Calculated properties

Q: What does hybrid DFT (HSE06) give for the La-La pair (La_Zr–La_Zr) in HfZrO4 (Pc) (polar orthorhombic phase, Hf and Zr in alternate (001) planes, charge -1, spin 1/2, about C1 symmetry, nucleus: Zr with 7 O at 2.02 to 2.28 Å, 2.12 Å from the atom with the most spin) (remark: this charge is never the stable one)?
A: The C_Q(⁹¹Zr) is 39.7 MHz, the quadrupole asymmetry parameter is 0.77, the atomic spin population (Voronoi partitioning) is -0.013 electrons, the s contribution to the site's PAW-sphere spin magnetisation is -0.003 electrons and the d-orbital spin population in the atom's PAW sphere is -0.010 electrons.

Task: estimate the hybrid DFT (HSE06) result for the Nb-O pair (Nb_Zr–O_i) in monoclinic ZrO2 (P21/c) (charge -2, spin 1/2, about C1 symmetry, nucleus: Zr with 8 O at 2.08 to 2.52 Å, 3.39 Å from the atom with the most spin) (remark: not checked against measurements).
Answer: C_Q(⁹¹Zr) 36.6 MHz and quadrupole asymmetry parameter 0.41